Simulation summary

Formula	Space group	Case	expt.	Method	Result
ThMn2Ge2	I4/mmm	-	-	r2SCAN	shear modulus 64 GPa; Young's modulus 158 GPa
Sr2V3O9	Cc	-	-	HSE06, on the structure from r2SCAN+U	high-frequency dielectric constant (HSE06) 3.86
Cr3MoO6	R3	-	-	r2SCAN+U	incompressibility 222 GPa
Ga4GeS4	Pa-3	-	-	r2SCAN	mass density 4.17 g cm⁻³; energy relative to competing phases 8 meV per atom; atomization energy per atom 3.69 eV per atom
ZrGeTe3	Pnma	-	-	r2SCAN	incompressibility 15 GPa
Ce6MgS12	R-3	-	-	r2SCAN+rVV10	heat of formation -2.06 eV per atom
Lu2TiO5	Ama2	-	-	HSE06	maximum directional lattice thermal conductivity κ_lat at T = 300 K (BTE with HSE06 force constants) 7.23 W m-1 K-1
Sc3Mg2Zr	P4/mmm	-	-	r2SCAN+rVV10	volume per atom 23.5 Å³ per atom
Zn2Cr5(PO4)6	P-1	-	-	HSE06	calculated bandgap energy 2.27 eV
Bi2O2Te	I4/mmm	-	-	r2SCAN	mass density 9.43 g cm⁻³; energy relative to competing phases -7 meV per atom; atomization energy per atom 3.46 eV per atom
Sr2Pd2Au15	R-3m	-	-	r2SCAN	magnetization M 0.00 μ_B/atom
NiRh2S4	Fd-3m	-	-	G0W0 from r2SCAN	hot-electron lifetime at 2 eV (G0W0) 6.6 fs; electron λ_inel (2 eV, G₀W₀) 1.9 nm; electron λ_inel (5 eV, G₀W₀) 2.01 nm; G0W0 quasiparticle lifetime of holes 2 eV below the Fermi level 2.4 fs; G0W0 hole inelastic mean free path at 2 eV 0.2 nm
Pd3Te4	C2/m	-	-	r2SCAN	principal plasma energy ratio ħω_p,mid/ħω_p,max 0.74; solar absorptance αs (flat surface) 29 %; luminous transmittance in daylight (10 nm film) 30 %; localised surface plasmon Q factor (−ε1/ε2) for 633 nm light 0.95; reflectance (633 nm) 72 %; absolute reflectance anisotropy between polarizations at 633 nm 13 points
CuAu-ordered Ga0.5Al0.5As	P-4m2	temperature: 100	-	HSE06	HSE06 κph(100 K) along the crystallographic c axis from the Peierls–Boltzmann equation 176.31 W m-1 K-1
Li6Fe2O7	P2_12_12	-	-	r2SCAN+U	magnetization M 0.00 μ_B/atom
YMg4Cu	Cmmm	-	-	r2SCAN	volume per atom 21.9 Å³ per atom
La2Pd6Sb	C2/m	-	-	r2SCAN	magnetization M 0.00 μ_B/atom
9R-BaMnO3	R-3m	-	BaMnO3 (β, hexagonal, P63/mmc): density 6.07 g/cm³ (pycnometry)	r2SCAN	mass density 6.19 g cm⁻³; energy relative to competing phases -28 meV per atom; atomization energy per atom 5.38 eV per atom
CaV2(PO4)2F2	C2	-	-	r2SCAN+U	Λ50 (r2SCAN+U phonon BTE, 300 K) 1.6 nm; relative weight of four-phonon processes in the scattering of heat-conducting phonons at 300 K (r2SCAN+U Boltzmann transport) 20.7 %
MoOF3	P2_1/c	-	-	r2SCAN	shear modulus 14 GPa; Young's modulus 32 GPa
NaGdPd2F8	I422	-	-	r2SCAN	heat of formation -2.66 eV per atom
BaCd4Ge2	Cmmm	-	-	PBEsol with the coupling to phonons	electronic specific heat coefficient γ 6.62 mJ/(mol K²)
Ag3AsS3	C2/c	-	Ag3AsS3 (proustite, R3c): electronic permittivity 6.3 (along c, 295 K)	r2SCAN	ε∞ (r2SCAN) 6.84
LaGaSe2	Pm	-	-	r2SCAN	mass density 6.09 g cm⁻³; energy relative to competing phases 41 meV per atom; atomization energy per atom 4.56 eV per atom